{"compound": "BaSrCaMgSn2O8", "space_group": "P3m1", "method": "RPBE", "remark": "doubtful: it includes the strain energy of another functional's geometry", "formation energy per atom [eV atom⁻¹]": -2.03}